Calculated properties

## amorphous Ga2O3, O atom (bonded to 3 Ga; 2.94 Å from the defect) at interstitial H (charge -1; as a hydroxyl; nearest metals Ga at 2.5 Å, Ga at 2.5 Å, Ga at 2.7 Å, Ga at 2.9 Å and Ga at 3.1 Å)
HSE06 on r2SCAN geometries results
remark: such values missed their lab check; a learned potential made the glass; metals trap two of the electrons
¹⁷O QCC (C_Q): 6.46 MHz

## H2O adsorbate on the silicon-terminated (111) face of NiSi2 already covered by 15.6 additional silicon atoms per square nanometer, 1.15 nm² of surface per periodic cell
rev-vdW-DF2 results
Bader charge on the adsorbate (net): -0.04 e
change in surface work function after adsorption: 0.06 eV
upper end of the adsorbate's harmonic vibrational spectrum: 3653 cm⁻¹

## 4H-SiC in P63mc, Ta on Si's site, 4H polytype, charge 0, spin 1/2, on the quasi-cubic site of Si, about C1 symmetry, nucleus: C with 3 Si at 1.85 to 1.86 Å and 1 Ta at 2.08 Å, 2.08 Å from the atom with the most spin
r2SCAN on HSE06 geometries results
remark: not fully relaxed; in a test radical the isotropic part was over 25% off the all-electron value
¹³C Fermi contact term a: -4.89 MHz
axial component b of the carbon-13 hyperfine tensor (A∥ = a + 2b): 2.23 MHz

## hydroxylated monoclinic HfO2(-111), with 2.3 terminal OH and 2.3 bridging OH per nm², ordered monolayer of the silanetriol C12H28O3Si (O-H* + R-Si(OH)3 → O-Si(OH)2R* + H2O, R = dodecyl), 4.58 molecules per nm², 2 per cell
BEEF-vdW on rev-vdW-DF2 geometries results
remark: not checked against measurements; the silanes aren't cross-linked
reaction energy per molecule relative to the uncoated surface and gas-phase molecules (negative = favorable): -1.02 eV

## tetragonal AlTiN2 in I4_1/amd, no. 141, vacancy-mediated Cd diffusion, alloy with ordered site occupancy, diffusing atom at a N lattice site, forming a pair with a missing N atom
RPBE on r2SCAN geometries results
remark: not checked against measurements; activation energies built on it missed their lab check
migration energy in the (001) plane: 3.23 eV
upper bound on the migration barrier for three-dimensional diffusion: 3.33 eV

## rutile tin dioxide in P4_2/mnm, no. 136, point defect Co_{Sn}, charge +1, spin 1, about C2v symmetry, nucleus: Co with 6 O at 1.81 to 1.99 Å, part of the defect and with the most spin
DFT-HSE06 results
remark: transition-metal guests' couplings missed their lab check; the ground state is unsure; the orbital term is left out, and may be large
smallest-magnitude principal value of the ⁵⁹Co hyperfine tensor: 0.24 MHz
principal component of A(⁵⁹Co) with intermediate magnitude: -17.3 MHz
largest-magnitude principal value of the ⁵⁹Co hyperfine tensor: -201 MHz
core-polarization contribution to the isotropic hyperfine coupling of ⁵⁹Co: -131 MHz

## cubic Ag (silver) in Fm-3m, no. 225, freestanding nanowire (growth direction [110], diameter 2.29 nm), 69 atoms in one repeat length
RPBE on rescaled r2SCAN geometries results
g(EF), electronic density of states per atom at the Fermi level: 0.338 states/(eV atom)

## TeO2 (amorphous), reaction Te-O + H2O → Te-OH + H-O of one molecule with one Te-O bond, single typical site: bond length 2.13 Å, Te under attack with 4 O neighbors, departing O with 2 Te neighbors and a bond angle of 132°
PBE0-D3(BJ) on r2SCAN+rVV10 geometries results
remark: not checked against measurements; a learned potential made the glass; other bonds change too
pre-reactive complex energy relative to the separated reactants (free molecule and empty glass): -0.24 eV

## reaction Mo(CH2CHCH2)Cp(CO)2* → Mo(cyclo[CCHCHCHCH])(CH2CHCH2)(CO)2* + H* on Mo(110) precovered with 4.6 O per nm², 1.75 nm² of surface per periodic cell
harmonic transition-state theory on rev-vdW-DF2 results
remark: this method missed its lab check on clean surfaces' barriers; the barrier may be too high, as the path starts above the reactants' lowest state; any barrier to entering the layer is left out; may be too fast, as any rise to the separated fragments isn't counted
log₁₀ of the reaction probability per gas-surface collision at 300 °C, without blocking by the layer: 0.0

## Y-doped antipolar orthorhombic Pbca HfO2 with 6.25% Y on the cation sites and 1.56% charge-compensating O vacancies on the O sites, +1% biaxial strain relative to the polar phase's (001) plane, lowest-energy orientation for this phase, one Hf30Y2O63 SQS cell
HSE06 on r2SCAN+rVV10 geometries results
remark: not checked against measurements
highest occupied energy level vs. that of the ferroelectric Pca2_1 film, aligned on the anions: -0.11 eV
conduction band minimum relative to that of the polar Pca21 film (aligned at the anions): 0.44 eV

## α-cristobalite SiO2(101) with 4.9 single silanols per nm², after adding 2.5 HCl per nm², one impact of a neutral 50 eV Ar atom, incident along the normal, aimed at a point 0.1 Å from the highest Si atom, on a line that passes 1.16 Å from H 0.5 Å above the top and 0.81 Å from O 0.1 Å below the top, slab at 0 K, at the moment of the greatest force on the projectile
r2SCAN molecular dynamics results
remark: the slab is thin for this impact; one trajectory, not a mean
depth of the projectile relative to the highest host atom (positive below, negative above): -0.92 Å

## molecule of O2 occupying an interstice in an amorphous oxide of Ga and Zn in the atomic ratio 1:1, mean of void-adjacent sites
HSE06 (relaxed in HSE06) results
remark: a learned potential made the glass; not checked against measurements, and a related check on crystals missed
(0/2-) CTL below the CBM: 0.97 eV
(0/-) CTL below the CBM: 1.00 eV
(-/2-) CTL below the CBM: 0.93 eV